Calculated properties

C6FI2N3O6 (C2, monoclinic) (at 2 gigapascals) was studied in r2SCAN+D4 (remark: doubtful), where its electron effective mass equals 3.81 electron masses.
SrAg2C2O6 (P-3) was studied in r2SCAN+rVV10, where its electron effective mass equals 0.65 electron masses.
Cs2HfBr5I (I4mm, tetragonal) was studied in rev-vdW-DF2 (remark: doubtful), where its electron effective mass equals 1.36 electron masses.
GaAl4BP6 (Cm, monoclinic) was studied in optB88-vdW, where its electron effective mass equals 0.36 electron masses.